single interstitial Ru atom in a-La$_{2}$Si$_{2}$O$_{7}$, defect charge +1, E$_{F}$ at mid-gap, mean over cells (lowest-energy site in each)
functional: r²SCAN
remark: not checked against measurements; a learned potential made the glass
solution energy relative to bulk Ru: 2.93 eV
solution energy relative to a free ruthenium atom: -3.35 eV

Si$_{3}$N$_{4}$ (amorphous), one Kr atom, lowest-energy interstitial site of one cell, centre 2.64 Å from the nearest pristine host atom, shortest contact with the host Kr···N 2.82 Å
functional: rev-vdW-DF2 on r2SCAN+rVV10 geometries
remark: not checked against measurements; a learned potential made the glass
gas insertion energy E$_{ins}$ (w.r.t. the free gas, negative for binding): 1.66 eV

amorphous SiOCN with 11% H (modelled as Si40O40N18C10H14), one Cl2 molecule, at one cell's lowest site, centred 2.32 Å from the nearest atom of the undisturbed glass, closest contact Cl to H 2.40 Å
functional: r2SCAN+rVV10
remark: not checked against measurements; the glass is a bond-switching model; for the intact gas, which may also react with the glass
gas insertion energy E$_{ins}$ (w.r.t. the free gas, negative for binding): -0.46 eV
zero-point correction to the dissolution energy: 0.03 eV

cobalt monoaluminide (CoAl) (No. 221), fluorine trapped by the cobalt vacancy, F uptake from HF with H$_{2}$ evolution, at a site bordered by 1 Co and 4 Al, counting the cost of creating the vacancy by moving one Co to its elemental phase
functional: RPBE on rescaled r2SCAN geometries
remark: not checked against measurements; run without spin, though r2SCAN would give the crystal moments
solution energy without ZPE correction: 2.61 eV
E$_{sol}$ incl. r2SCAN ZPE: 2.53 eV

single interstitial K atom in a-AlN, defect charge +1, E$_{F}$ at mid-gap, mean over cells (lowest-energy site in each)
functional: HSE06 on r2SCAN geometries
remark: not checked against measurements; a learned potential made the glass; the glass settled further in some cells
solution energy relative to a free potassium atom: 0.20 eV

hafnium mononitride (HfN) (No. 225), fluorine trapped by the hafnium vacancy, F uptake from HF with H$_{2}$ evolution, at a site bordered by 3 Hf and 4 N, counting the cost of creating the vacancy by moving one Hf to its elemental phase
functional: PBEsol on rescaled r2SCAN geometries
remark: not checked against measurements
solution energy without ZPE correction: 3.90 eV
E$_{sol}$ incl. r2SCAN ZPE: 3.87 eV

a-SiBCN containing 8 at.% H (Si$_{28}$B$_{24}$N$_{54}$C$_{8}$H$_{10}$ cell), one Kr atom, lowest-energy interstitial site of one cell, centre 2.99 Å from the nearest pristine host atom, shortest contact with the host Kr···H 2.99 Å
functional: rev-vdW-DF2 on r2SCAN+rVV10 geometries
remark: not checked against measurements; the glass is a bond-switching model
gas insertion energy E$_{ins}$ (w.r.t. the free gas, negative for binding): -0.28 eV

copper (Cu) (No. 225), O interstitial, lowest-energy site, O coordinated by 6 Cu, O from H$_{2}$O with H$_{2}$ released
functional: r²SCAN
remark: this method missed its lab check on heats of solution
solution energy without ZPE correction: 2.55 eV
solution energy E$_{sol}$ including zero-point energy: 2.33 eV

TaC (Fm-3m), interstitial F, most stable site, F takes a site of C and pushes that atom out, F next to 6 Ta and 4 C, host C displaced off the lattice sites, F taken from F2 gas
functional: RPBE on rescaled r2SCAN geometries
remark: not checked against measurements
solution energy without ZPE correction: 3.06 eV
E$_{sol}$ incl. r2SCAN ZPE: 3.09 eV

Si$_{4}$O$_{5}$N$_{2}$ (amorphous), one CO molecule, lowest-energy interstitial site of one cell, centre 2.86 Å from the nearest pristine host atom, shortest contact with the host C···O 2.70 Å
functional: rev-vdW-DF2 on r2SCAN+rVV10 geometries
remark: not checked against measurements; a learned potential made the glass; for the intact gas, which may also react with the glass
gas insertion energy E$_{ins}$ (w.r.t. the free gas, negative for binding): -0.06 eV

extra Ga atom in methyl-doped organosilicate glass (SiCOH) at one CH3 to three Si, defect charge +2, E$_{F}$ at mid-gap, mean over cells (lowest-energy site in each)
functional: HSE06 on r2SCAN geometries
remark: not checked against measurements; the glass is a bond-switching model
solution energy relative to a free gallium atom: 1.57 eV

TiSi2 (Fddd), interstitial Mo
functional: optB86b-vdW on r2SCAN geometries
remark: not checked against measurements; it pushes an atom of Ti off its site
solution energy of Mo relative to bulk Mo: 2.70 eV

organosilicate glass (SiCOH) with CH3/Si = 2/3 (Si$_{27}$C$_{18}$O$_{45}$H$_{54}$ model), one NH3 molecule, lowest-energy interstitial site of one cell, centre 3.16 Å from the nearest pristine host atom, shortest contact with the host H···O 2.34 Å
functional: rev-vdW-DF2 on r2SCAN+rVV10 geometries
remark: not checked against measurements; the glass is a bond-switching model
gas insertion energy E$_{ins}$ (w.r.t. the free gas, negative for binding): -0.41 eV

Al1 N2 Ti1 (No. 141), Na interstitial, ordered alloy
functional: PBEsol on r2SCAN geometries
remark: not checked against measurements; a lower, disordered structure isn't counted; it pushes an atom of Al off its site
solution energy of Na relative to bulk Na: 9.41 eV

an extra Ru atom in hydrogenated amorphous silicon nitride (SiN:H) with 20% H, charge 0, mean over cells' lowest sites
functional: DD-PBE0 on r2SCAN geometries
remark: not checked against measurements; the glass is a bond-switching model; the glass settled further in some cells
solution energy relative to a free ruthenium atom: -3.50 eV

single interstitial Re atom in a-W$_{2}$N, initial guess: largest voids, structure relaxed, mean across sites
functional: PBEsol on r2SCAN geometries
remark: not checked against measurements; a learned potential made the glass; the glass settled further at some sites
solution energy relative to bulk Re: 0.75 eV

CoSi2 (Fm-3m), Ni on Co's site, rich limits set by the pure elements or spontaneous vacancies, ignoring other compounds
functional: RPBE on r2SCAN geometries
remark: not checked against measurements
solution energy of Ni under Co-rich conditions, relative to bulk Ni: -0.04 eV
solution energy of Ni under Si-rich conditions, relative to bulk Ni: -1.28 eV

rhodium aluminide (RhAl) (No. 221), oxygen trapped by the rhodium vacancy, O adjacent to 4 Al and 1 Rh, including the cost of creating the vacancy, H$_{2}$O as O source with H$_{2}$ as by-product, elemental reservoir for the removed Rh
functional: r2SCAN+rVV10 on rescaled r2SCAN geometries
remark: not checked against measurements
solution energy without ZPE correction: 2.31 eV
E$_{sol}$ incl. r2SCAN ZPE: 2.07 eV

single interstitial Al atom in a-La$_{2}$Si$_{2}$O$_{7}$, defect charge +2, E$_{F}$ at mid-gap, mean over cells (lowest-energy site in each)
functional: DD-PBE0 on r2SCAN geometries
remark: not checked against measurements; a learned potential made the glass; charge or spin leaves the guest in some cells
solution energy relative to a free aluminum atom: -5.23 eV

trinickel silicide (Ni$_{3}$Si) (No. 221), fluorine trapped by the silicon vacancy, F coordination: 12 Ni, incl. E$_{f}$(V_Si) vs. elemental Si, F source: F$_{2}$ gas
functional: r2SCAN+rVV10 on rescaled r2SCAN geometries
remark: not checked against measurements
solution energy without ZPE correction: 2.55 eV

titanium (Ti) (No. 194), B interstitial, lowest-energy site, B coordinated by 6 Ti, relative to α-rhombohedral B
functional: PBEsol on rescaled r2SCAN geometries
remark: the same calculation in r2SCAN missed its lab check on heats of solution
solution energy without ZPE correction: -0.19 eV

iridium dioxide (IrO$_{2}$) (No. 136), Ru incorporated on the O sublattice, Δμ$_{i}$ ≤ 0 and vacancy E$_{f}$ ≥ 0 as the only bounds on the rich limits, no limits from other compounds
functional: PBEsol on r2SCAN geometries
remark: not checked against measurements
solution energy of Ru under Ir-rich conditions, relative to bulk Ru: 5.47 eV
solution energy of Ru under O-rich conditions, relative to bulk Ru: 6.80 eV

one extra Ru atom in amorphous SiC:H containing 42% H, defect charge 0, energetically preferred site of each cell, arithmetic mean over cells
functional: r2SCAN+rVV10 on r2SCAN geometries
remark: not checked against measurements; the glass is a bond-switching model
solution energy relative to bulk Ru: 0.98 eV
solution energy relative to a free ruthenium atom: -5.69 eV

tantalum mononitride (TaN) (No. 187), Mo interstitial
functional: PBEsol on r2SCAN geometries
remark: not checked against measurements; a lower, disordered structure isn't counted
solution energy of Mo relative to bulk Mo: 13.39 eV

a-C:H network whose H atomic fraction is 36% (represented by C$_{96}$H$_{54}$), one NH3 molecule, most stable site in a single supercell, center 2.67 Å from the nearest unperturbed host atom, shortest guest–host distance d(H–H) = 2.36 Å
functional: PBE0-D3(BJ) on r2SCAN+rVV10 geometries
remark: not checked against measurements; the glass is a bond-switching model; for the intact gas, which may also react with the glass
gas insertion energy E$_{ins}$ (w.r.t. the free gas, negative for binding): -0.41 eV

NiSi (Pnma), W on Ni's site, rich limits set by the pure elements or spontaneous vacancies, ignoring other compounds
functional: optB86b-vdW on r2SCAN geometries
remark: not checked against measurements
solution energy of W under Ni-rich conditions, relative to bulk W: 1.95 eV
solution energy of W under Si-rich conditions, relative to bulk W: 0.97 eV

palladium (Pd) (No. 225), S interstitial, lowest-energy site, S coordinated by 6 Pd, S from H$_{2}$S with H$_{2}$ released
functional: PBEsol on rescaled r2SCAN geometries
remark: not checked against measurements; run without spin, though r2SCAN would give the crystal moments
solution energy without ZPE correction: 0.40 eV
E$_{sol}$ incl. r2SCAN ZPE: 0.34 eV

rhodium monosilicide (RhSi) (No. 62), nitrogen trapped by the silicon vacancy, N uptake from NH$_{3}$ with H$_{2}$ evolution, at a site bordered by 2 Si and 3 Rh, counting the cost of creating the vacancy by moving one Si to its elemental phase
functional: r2SCAN+rVV10 on rescaled r2SCAN geometries
remark: not checked against measurements
solution energy without ZPE correction: 5.00 eV
E$_{sol}$ incl. r2SCAN ZPE: 4.55 eV

an extra Pb atom in amorphous Al2O3, charge +1, Fermi level at mid-gap, mean over cells' lowest sites
functional: PBEsol on r2SCAN geometries
remark: not checked against measurements; a learned potential made the glass; the glass settled further in some cells
solution energy relative to bulk Pb: 2.61 eV
solution energy relative to a free lead atom: -0.74 eV

single interstitial In atom in a-Ta$_{2}$O$_{5}$, defect charge +3, E$_{F}$ at mid-gap, mean over cells (lowest-energy site in each)
functional: r2SCAN+rVV10 on r2SCAN geometries
remark: not checked against measurements; a learned potential made the glass
solution energy relative to bulk In: -1.77 eV
solution energy relative to a free indium atom: -4.41 eV

low-density amorphous SiO$_{2}$, one Ne atom, lowest-energy interstitial site of one cell, centre 3 Å from the nearest pristine host atom, shortest contact with the host Ne···O 3.01 Å
functional: PBE0-D3(BJ) on r2SCAN+rVV10 geometries
remark: not checked against measurements; the glass is a bond-switching model
gas insertion energy E$_{ins}$ (w.r.t. the free gas, negative for binding): -0.08 eV

an extra Al atom in amorphous Zr41Si11N48, relaxed from the largest voids, mean over sites
functional: RPBE on r2SCAN geometries
remark: not checked against measurements; a learned potential made the glass; the glass settled further at some sites
solution energy relative to bulk Al: 0.12 eV